Simulation summary

Formula & Symmetry & Method & Convex hull distance ΔE_hull [meV/atom] & Cohesive energy of the solid [eV per atom] & Density ρ [g/cm^3] & Formation energy E_f calculated with spin–orbit coupling (SOC) [eV per atom] & experimental value \\
\hline
Bi₆O₇Cl₃F & Pnma & r2SCAN & 0.0 & 3.76 & 8.18 & -1.335 & density 8.27 g/cm³ (single crystal) \\